Simulation summary

Q: What does DFT-HSE06 give for orthorhombic Y2Zr2Ir4AlGa in C222, #21?
A: The formation energy is -0.93 eV/atom.

Q: What does DFT-PBEsol give for MgSbAs in I212121?
A: The formation energy is -0.23 eV/atom.

Task: estimate the DFT-r2SCAN result for TaMoZn4 in F-43m.
Answer: formation energy -0.13 eV/atom

Task: estimate the vdW-DF-cx result for orthorhombic BaZnLa2O5 in Immm, #71 (remark: doubtful: it includes the strain energy of another functional's geometry).
Answer: formation energy -3.06 eV/atom

Task: estimate the DFT-r2SCAN result for orthorhombic ZrNiSi in Pnma, #62.
Answer: formation energy -0.94 eV/atom

Task: estimate the AM05 result for tetragonal SrAg2GaGe in I4mm, #107.
Answer: formation energy -0.34 eV/atom

Q: What does MACE-MPA-0 (machine-learned potential) give for monoclinic Te3SeO12 in P2, #3?
A: The formation energy is -0.84 eV/atom.

Q: What does PET-MAD-S 1.6 (machine-learned potential) give for orthorhombic Nb6Cd3Ag in Amm2, #38?
A: The formation energy is 0.10 eV/atom.

Task: estimate the DFT-PBEsol result for tetragonal Nb3Mn2Fe in P4/mmm, #123.
Answer: formation energy -0.12 eV/atom

Q: What does PBEsol+SOC give for cubic LaYGaIn in F-43m, #216?
A: The formation energy is -0.55 eV/atom.

Task: estimate the DFT-PBEsol result for orthorhombic Sr2CdBi2 in Cmc21, #36.
Answer: formation energy -0.74 eV/atom

Q: What does vdW-DF3-opt1 give for trigonal Cd3Hg3S2Se4 in P3m1, #156?
A: The formation energy is -0.40 eV/atom.

Task: estimate the BEEF-vdW result for Rb2CdO2 in Ibam.
Answer: formation energy -1.15 eV/atom

Task: estimate the DFT (LDA) result for rhombohedral Sc3S2 in R-3m, #166.
Answer: formation energy -1.70 eV/atom

Q: What does WC give for trigonal Li2SrTe2 in P-3m1, #164?
A: The formation energy is -1.37 eV/atom.

Q: What does BLYP give for tetragonal ZrAu2 in I4/mmm, #139?
A: The formation energy is -0.61 eV/atom.

Task: estimate the r2SCAN+D3(BJ)-ATM result for orthorhombic Al6PAs5 in C222, #21.
Answer: formation energy -0.63 eV/atom

Task: estimate the rMS-RPBEl result for chalcopyrite MgGeP2.
Answer: formation energy -0.34 eV/atom

Task: estimate the MACE-MPA-0 (machine-learned potential) result for trigonal Ta2W3Ti4 in P-3m1, #164.
Answer: formation energy 0.04 eV/atom

Task: estimate the SOGGA11 result for cubic Ba2AuP in Fm-3m, #225.
Answer: formation energy -0.84 eV/atom

Q: What does DFT-HSE06 give for cubic AuAgSn in F-43m, #216?
A: The formation energy is -0.05 eV/atom.

Task: estimate the PET-OMat-S+D3(BJ) (machine-learned potential) result for rhombohedral Ca2NBr in R-3m, #166.
Answer: formation energy -1.67 eV/atom

Q: What does DFT-HSE06 give for AlB2-type YB2 (remark: doubtful: it includes the strain energy of another functional's geometry)?
A: The formation energy is -0.63 eV/atom.

Q: What does PET-OMat-S (machine-learned potential) give for LaCuSnS3 in Ama2?
A: The formation energy is -1.09 eV/atom.